Calculated properties

CrSrO2 (space group #123), ε_biax = +1% in the (100) plane; DFT (PBEsol); net spin moment: 0.00 μB per atom